DFT results

Task: estimate the r²SCAN result for an isolated O impurity in rock-salt NbC (space group Fm3̄m).
Answer: heat of solution of O on C's site -3.20 eV, heat of solution of O on C's site at saturation 0.35 eV and change of volume by one atom of O on C's site 0.8 Å³

Task: estimate the r²SCAN result for a (201̄)-oriented monoclinic cesium bismuth selenide Cs₃Bi₇Se₁₂ surface (space group Cm).
Answer: surface energy 0.20 J/m²

Q: What does r2SCAN, against HSE06's band edges give for the magnesium interstitial in rhombohedral platinum silicide PtSi₆₄ (space group R3̄m)?
A: The defect's donor level, below the conduction-band bottom is 0.41 eV and the defect's deepest level, from the nearer band edge is 0.41 eV.

Task: estimate the r2SCAN+U+rVV10 result for a (100)-oriented spinel MgCr₂O₄ surface.
Answer: surface energy 1.83 J/m²

Q: What does r²SCAN give for cubic calcium indium oxide CaIn₅O₈ (space group F4̄3m)?
A: The volume is 14.2 Å³ per atom.

Task: estimate the r2SCAN+rVV10 result for ZnSc2O4 (space group Fd-3m).
Answer: formation energy -3.24 eV per atom

Q: What does r2SCAN0 give for tetragonal rubidium mercury chromium fluoride Rb₁₆Hg₇CrF₃₂ (space group P4/mmm)?
A: The formation energy is -2.50 eV per atom.

Q: What does r²SCAN give for orthorhombic indium selenide In₄Se₃ (space group Pnnm)?
A: The volume is 28.6 Å³ per atom.